GGA-PBE run on TaBiO4 (space group I4_1/amd), (110) surface plane, 7.9 Å thick layer (remark: doubtful: it includes the strain energy of another functional's geometry) finished: surface energy σ = 0.53 J/m²
MACE-MPA-0 (machine-learned potential) run on GeSiO4 (space group P-421m), (100) surface, 6.5 Å film finished: surface energy σ = 0.96 J/m²
LDA run on TiTaC2 (space group R-3m), (10-10) surface, 5.4 Å film (remark: doubtful: it includes the strain energy of another functional's geometry) finished: surface energy σ = 4.50 J/m²
GGA-PBEsol run on rutile TiO2, (001) surface plane, 7.4 Å thick layer (remark: doubtful: it includes the strain energy of another functional's geometry) finished: surface energy σ = 1.79 J/m² [experiment: TiO2 (rutile, P42/mnm): mean surface energy = 2.2 J/m² (surface enthalpy)]
GGA-PBE run on NbTa5C6 (space group C2/m), (010) surface plane, 14.3 Å thick layer finished: surface energy σ = 3.28 J/m²
BLYP run on geikielite (TiMgO3), (0001) surface plane, 9.2 Å thick layer (remark: doubtful: it includes the strain energy of another functional's geometry) finished: surface energy σ = 0.99 J/m²
r²SCAN run on ordered GaAs0.8Sb0.2 (space group Imm2), (010) surface plane, 10.2 Å thick layer (remark: doubtful: it includes the strain energy of another functional's geometry) finished: surface energy σ = 0.69 J/m²
WC run on Zr2BC (space group R-3m), (10-10) surface plane, 4.8 Å thick layer (remark: doubtful: it includes the strain energy of another functional's geometry) finished: surface energy σ = 2.74 J/m²
LDA run on Fe2Cr3 (space group C2/m), (100) surface plane, 5.7 Å thick layer finished: surface energy σ = 3.69 J/m²
GGA-PBEsol run on AlGa5N6 (space group P31m), (10-10) surface plane, 14.3 Å thick layer finished: surface energy σ = 1.89 J/m²
LDA run on Mg3SSe2 (space group P3m1), (11-20) surface plane, 6.2 Å thick layer (remark: doubtful: it includes the strain energy of another functional's geometry) finished: surface energy σ = 0.63 J/m²
PET-OMAD-S (machine-learned potential) run on VTa (space group Cmmm), (100) surface plane, 9.7 Å thick layer finished: surface energy σ = 2.65 J/m²
GGA-PBEsol run on CoFeB (space group Ima2), (010) surface plane, 7.5 Å thick layer finished: surface energy σ = 3.55 J/m²
RPBE run on SrCdSnH2 (space group P3m1), (11-20) surface, 11.9 Å film finished: surface energy σ = 0.38 J/m²
PBE+D3(BJ) run on antifluorite K2O, (110) surface plane, 9.0 Å thick layer (remark: doubtful: it includes the strain energy of another functional's geometry) finished: surface energy σ = 0.52 J/m²
r²SCAN run on Si3CGe2 (space group P3m1), (11-20) surface plane, 9.1 Å thick layer (remark: doubtful: it includes the strain energy of another functional's geometry) finished: surface energy σ = 0.68 J/m²